First-principles data

- AgCNS [Pnnm], +1.5% biaxial strain in the (001) plane: LDA energy relative to the unstrained cell 1.026 meV/atom, mean in-plane stress, positive in tension 0.590 GPa
- K₃RbFr₂H₆ [Cm]: PBEsol formation energy -0.16 eV/atom